Calculated properties

formula & symmetry & system & method & remark & result \\
\hline
Ta2RhPt & Cmmm & - & PBEsol & - & ΔH_f -0.6 eV/atom \\
Y2ScInN4 & C2 & - & evGW0@r2SCAN & - & calculated bandgap energy 1.6 eV \\
Bi3 S4 & R-3m, rhombohedral & (0001) biaxial strain, ε = -1.6% & HISS & - & electronic density of states near the Fermi level (within about 0.2 eV) 0.290 states/eV per atom \\
Ta3Zr3VBi2 & P-62m & - & HSE06 & - & volume 21 Å³ per atom \\
iron distannide (FeSn2) & Fddd, orthorhombic & - & PBEsol & - & K_0 85 GPa \\
V3O & I-42m & - & PET-OMAD-S (machine-learned potential) & - & softest optical mode frequency at q = 0 (negative if unstable) 140.1 cm⁻¹ \\
Co2BiAsS2 & P21 & - & mBJ & - & calculated E_g^dir 0.981 eV \\
Bi1 P1 W1 & I4/mmm, tetragonal & - & HSE06 & doubtful: it includes the strain energy of another functional's geometry & ΔH_f 0.0 eV/atom \\
Cd1 Pb3 S4 & R-3m, rhombohedral & - & PET-OMAD-S (machine-learned potential) & - & ΔH_f -0.5 eV/atom \\
Pt1 Si2 Ti1 & Pmmm, orthorhombic & - & PET-OMat-S (machine-learned potential) & doubtful: it relaxed to a cell whose proportions differ from the given one's by over 8% & softest optical mode frequency at q = 0 (negative if unstable) 33.54 cm⁻¹ \\
zinc-blende SiGe & F-43m & -1.2% uniaxial strain along [001] & PBEsol & - & volume 21 Å³ per atom \\
ordered PbHg1.5Zn0.5S3 & P3m1, trigonal & - & PET-OMat-S (machine-learned potential) & - & volume 29 Å³ per atom \\